Computed values

At the PBEsol on HSE06 geometries level, tellurium replacing oxygen (Te_{O}) in beta-Ga2O3 (charge +1, spin 1/2, on the O site with 3 Ga at a mean 1.91 Å, about Cs symmetry, nucleus: Ga with 6 O at 1.94 to 2.10 Å, 4.37 Å from the atom with the most spin, mean of 2 alike) (remark: this charge is never the stable one) shows a ⁶⁹Ga nuclear quadrupole coupling eQV_zz/h of 11.1 MHz and a Voronoi spin population of the atom of 0.005 electrons. At the r²SCAN+rVV10 level, the etch step *Ti + *OH + HF(g) → *Ti-F + H2O(g) (HF turning OH into H2O) on hydroxylated anatase TiO2(001), with 4.7 terminal OH per nm² (1.28 nm² cell) shows a length of the newly formed Ti-F bond in the product of 1.79 angstrom. According to r²SCAN+rVV10 on rev-vdW-DF2 geometries, an ordered monolayer of the alcohol C12H26O (R-OH → RO* + H*, R = dodecyl, H* on a surface anion) on bare RuO2(110) (2.55 molecules per nm², 1 per cell) (remark: not checked against measurements; r2SCAN+rVV10's magnetism here may be an artefact) has a work function Φ of the uncoated substrate of 5.61 eV. At the ωB97X-D3(BJ) level, the transition state of the gas-phase protolysis Ni(Me-amd)2 + HCOOH → Ni(Me-amd)(HCOO) + HMe-amd (singlet path; HMe-amd: N,N'-dimethylacetamidine, Me-amd: N,N'-dimethylacetamidinate) (remark: spin-contaminated) shows a breaking Ni–N bond length of 1.99 angstrom, a Ni–N Mayer BO (bond being broken) of 0.66, a breaking H–O bond length of 1.58 angstrom, a H–O Mayer BO (bond being broken) of 0.26, a r(Ni–O) for the bond being formed of 2.09 angstrom and a Mayer bond order of the forming Ni-O bond of 0.38. At the r²SCAN on HSE06 geometries level, interstitial Co in α-Al2O3 (R-3c) (charge 0, spin 1/2, about C1 symmetry, nucleus: O with 4 Al at 1.84 to 1.94 Å, 2.53 Å from the atom with the most spin) (remark: this charge is never the stable one; in a test radical the isotropic part was over 25% off the all-electron value) shows a ¹⁷O isotropic hyperfine coupling constant of 46.7 MHz and an axial component of the ¹⁷O hyperfine tensor, (A∥ − A_iso)/2 of 3.20 MHz. According to DD-PBE0, amorphous indium tin oxide (In:Sn = 9:1 in atomic ratio) with interstitial hydrogen (153-atom supercell, sample 4) (remark: a learned potential made the glass; not checked against measurements) has a level depth E_C − ε(+1/-1) with each charge at its own most stable site (charge -1 limited to the hydride form) of -1.08 eV and a depth of the thermodynamic transition level ε(+1/-1) below the CBM, using the most stable site for each charge of -0.86 eV. At the HSE level, scandium replacing yttrium (Sc_{Y}) in cubic O3Y2 (Ia-3) (6-coordinate Y site, mean Y–O bond length 2.28 Å, spin-only moments 0 μB (charge 0) and 1 μB (charge -1)) (remark: such energies were too low in their lab check) shows an E_abs for electron photoemission to the conduction band from q = -1 (vertical) of 1.58 eV. At the r²SCAN+rVV10 on r²SCAN geometries level, the recoil ejection of N from the surface of bare θ-TaN(0001), ending in Ta (0.89 nm² slab at 0 K, N launched along the outward normal from 1.47 Å below the top atom, 6 bonds to substrate Ta) (remark: not checked against measurements; r2SCAN probably overstates the slab's magnetism) shows an energy cost of removing a neutral nitrogen atom with all atomic positions fixed of 9.45 eV. According to HSE, Ga on Si's site next to a vacancy of C in 4H-SiC (P63mc) (in its lowest form at each charge) (remark: not checked against measurements) has a defect relaxation volume in charge state +1 at E_F = E_VBM of 2.0 Å^3, a ΔV_rel (q = +1, E_F = E_C) of 2.4 Å^3, a linear strain dependence of the formation energy under in-plane biaxial tension on (001), defect charge +1, Fermi level pinned at the valence band edge of -64 meV/%, a minimum ∂E_form/∂ε over orientations, uniaxial tension along [100] with lateral relaxation, charge state +1, Fermi level at E_v of -40 meV/% and a maximum strain derivative of the defect formation energy over orientations, uniaxial tension along [100], charge state +1, Fermi level at the VBM of -18 meV/%. At the r²SCAN on r²SCAN+rVV10 geometries level, a surface Hf atom (bonded to 4 O and 2 F, and to F of the adsorbate; 1.1 Å below the adsorbate-free surface's top heavy atom; one of 2 alike) beside reacted SiF4 (split into F3Si (on Hf and O) and F (on Hf)) on fluorinated monoclinic HfO2(001) surface with 7.6 bridging F atoms per nm² (θ = 0.95 nm⁻²) (remark: one of several forms of this termination; the surface is metastable, as it has a lower form; other products may be lower) shows a ground-state QTAIM charge of Hf of 2.67 e, a final-state partial charge on Hf from Bader analysis, including the charge of the core hole of 2.85 e and a range of initial-state Hf 4f7/2 core-level shifts among like atoms (max − min) of 0.32 eV. At the r²SCAN level, C on Si's site near the interface of nitrided SiO2 on the polar faces of 4H-SiC (SiO2/C-face 4H-SiC(000-1) after nitridation, within the amorphous SiO2 layer 1.9 Å from interface 2, bonded neighbors of the site: 4 O) (remark: one site in one model; one charge is only metastable; the same calculation in HSE06 missed its lab check) shows a defect level (+2/+1) above E_V of 4H-SiC of -0.16 eV. According to rev-vdW-DF2, P (Cmce) (black-P-type (axes a < c < b), uniaxial tensile stress along [001]) (remark: not checked against measurements) has an engineering strain corresponding to the ideal tensile strength of 30 %.